| compound | system | method | remark | ΔZPE of sublimation [kJ mol⁻¹] |
|---|---|---|---|---|
| sublimation 1/2 Ga2(C5H9O2)2(C4H9)4(s) → GaC13H27O2(g) (C5H9O2 has SMILES [O-]CC1CCCO1, C4H9 has SMILES [CH2-]C(C)C) | molecular crystal (hypothetical), prototype: Al analogue, space group: P-1, f.u. per primitive cell: 1 | rev-vdW-DF2 | this method missed its lab check on differences between like compounds | -3.3 |
| sublimation 1/2 Ce2(OtBu)8(s) → CeC16H36O4(g) | molecular crystal, sp. gr. P21/c, Z(primitive) = 2 | rev-vdW-DF2 | this method missed its lab check on differences between like compounds | -5.4 |
| solid W(C5H4tBu)2H2 | molecular crystal, SG P-1, 2 f.u./primitive cell, hypothetical packing modeled on the Mo analog | rev-vdW-DF2 | this method missed its lab check on differences between like compounds | -3.6 |
| sublimation 1/2 Ga2(C4H11OSi)2(CH2SiMe3)4(s) → GaC12H33OSi3(g) (C4H11OSi has SMILES C[Si](C)(C)C[O-], CH2SiMe3 has SMILES C[Si](C)(C)[CH2-]) | molecular crystal, sp. gr. P-1, Z(primitive) = 2 | rev-vdW-DF2 | this method missed its lab check on differences between like compounds | -6.1 |
| solid Nd(C12H22NO2)3 (C12H22NO2 has SMILES CCC(C=C([O-])C(C)(C)C)=NCCOC) | molecular crystal, space group P-1, 2 formula units per primitive cell | rev-vdW-DF2 | this method missed its lab check on differences between like compounds | -0.8 |
| solid Cr(C11H14)(CO)3 (C11H14 has SMILES CC1Cc2ccccc2C1C) | molecular crystal, P212121, Z = 4 (primitive cell) | rev-vdW-DF2 | this method missed its lab check on differences between like compounds | -4.2 |
| solid Re(Et)O3 | molecular crystal, sp. gr. P21/c, Z(primitive) = 4 | rev-vdW-DF2 | this method missed its lab check on differences between like compounds | -1.9 |